At the DFT-PBEsol level, Y₂PdPtGa₄Al₈ [I4/mmm] shows a density of states N(E) averaged over approximately EF ± 0.4 eV of 0.237 states/eV per atom.

According to GAM, Zr₃ScPt₄Pd₈ [I4/mmm] has a density of states N(E) averaged over approximately EF ± 0.4 eV of 0.149 states/eV per atom.

At the v2-sregTM level, Ta₈CoPd₃ [P4/mmm] shows a density of states N(E) averaged over approximately EF ± 0.4 eV of 0.845 states/eV per atom.

At the v2-sregTM level, In₁₂C₂P₃N [P1] (biaxially strained by +2.4% in the (001) plane) shows a density of states N(E) averaged over approximately EF ± 0.4 eV of 0.267 states/eV per atom.

According to r²SCAN+D3(BJ), Ti₂AsPSe₈ [C2/m] (biaxially strained by -2.4% in the (001) plane) has a density of states N(E) averaged over approximately EF ± 0.4 eV of 0.328 states/eV per atom, a strain energy per atom of 6.694 meV atom⁻¹ and a ⟨σ∥⟩ (tension positive) of -2.087 GPa.

According to DFT (LDA), Ti3Pt12Cu [P4/mmm] (on the lattice of Mn3Pt12Cu) has a density of states N(E) averaged over approximately EF ± 0.4 eV of 0.587 states/eV per atom.

At the SCAN+rVV10 level, TaCo [Pmma] shows a density of states N(E) averaged over approximately EF ± 0.4 eV of 0.876 states/eV per atom.

According to WC, Ru₆Al₄SiGe [C2/m] (uniaxially strained by +1% along [100], zero transverse strain) has a density of states N(E) averaged over approximately EF ± 0.4 eV of 0.577 states/eV per atom.

According to DFT-HSE06, Mn₂Fe₂PtNi₃ [C2/m] has a density of states N(E) averaged over approximately EF ± 0.4 eV of 0.305 states/eV per atom, a spin polarization ratio near the Fermi energy of -27.46 % and a maximum local spin moment of 4.091 μ_B.

At the r²SCAN+rVV10 level, SnAu₂H₈ [P1̄] ([100] axis strained uniaxially by +1.6%) (remark: doubtful: the average over energy may be far from the value at the Fermi level itself, and can even change the other way) shows a density of states N(E) averaged over approximately EF ± 0.4 eV of 0.035 states/eV per atom.

According to DFT-r2SCAN, RbV₂S₂O [P4/mmm] has a density of states N(E) averaged over approximately EF ± 0.4 eV of 0.298 states/eV per atom, a modulus of rigidity (Hill average) of 39.53 GPa, a Hill-averaged Young's modulus of 97.25 GPa, a maximum local spin moment of 1.722 μ_B, a Poisson's ratio (Hill) of 0.230 and an isotropic aggregate VP of 5.356 km/s.

At the SG4 level, InSnBi [Fddd] shows a density of states N(E) averaged over approximately EF ± 0.4 eV of 0.512 states/eV per atom.